[r2SCAN] Sc₄Sb₃Se (space group Cmmm, No. 65), Nb atom occupying a Sb lattice site (site 1 of 2), site fraction 1/12: substitution energy = 4.63 eV
[PBEsol] Hg₃Te₂Cl₂ (space group I2₁3, No. 199), As atom occupying a Te lattice site, site fraction 1/8: substitution energy = 1.20 eV
[r2SCAN] PdTiTe₄ (space group P3̄m1, No. 164), Ni atom occupying a Pd lattice site, site fraction 1/4 (remark: doubtful: it includes the strain energy of another functional's geometry): substitution energy = 0.22 eV
[PET-OMAD-S (machine-learned potential)] ZnCo₂Zr (space group P4/mmm, No. 123), Mg atom occupying a Zn lattice site, site fraction 1/8: substitution energy = 0.55 eV
[r2SCAN+rVV10] Zn₃PbS₄ (space group P4̄3m, No. 215), Li atom occupying a Zn lattice site, site fraction 1/12: substitution energy = -1.01 eV
[HSE06] InNi₈Sc₃ (space group R3m, No. 160), Ga atom occupying an In lattice site, site fraction 1/4 (remark: doubtful: it includes the strain energy of another functional's geometry): substitution energy = -0.19 eV
[HSE06] Ba₄PBiO (space group I4mm, No. 107), Se atom occupying a Bi lattice site, site fraction 1/5: substitution energy = -0.82 eV
[PET-MAD-S 1.6 (machine-learned potential)] NbTa₅C₃ (space group P3m1, No. 156), W atom occupying a Ta lattice site (site 4 of 5), site fraction 1/20: substitution energy = 0.95 eV
[WC] chalcopyrite ZnSnP2 (space group I-42d), Si substituting for Sn, 1 in 8 (remark: doubtful: it includes the strain energy of another functional's geometry): substitution energy = -0.36 eV
[MACE-MPA-0 (machine-learned potential)] Sc₅Ge₃ (space group P6₃/mcm, No. 193), Na atom occupying a Ge lattice site, site fraction 1/12: substitution energy = 4.10 eV
[optPBE-vdW] In4Al2N3P3 (space group Cm), Se substituting for P (next to 2 Al and 2 In), 1 in 9 (remark: doubtful: it includes the strain energy of another functional's geometry): substitution energy = -0.71 eV
[PET-MAD-S 1.6 (machine-learned potential)] ZnHg₂CdS₄ (space group R3m, No. 160), Al atom occupying a Zn lattice site, site fraction 1/4: substitution energy = -0.57 eV